- a-La$_{2}$Sn$_{2}$O$_{7}$ on top of gallium nitride: dielectric-dependent PBE0 (remark: a learned potential made the glass) calculated band gap of the dielectric 4.46 eV
- amorphous Be2Ga2O5 on GaN: dielectric-dependent PBE0 (remark: a learned potential made the glass) calculated band gap of the dielectric 5.96 eV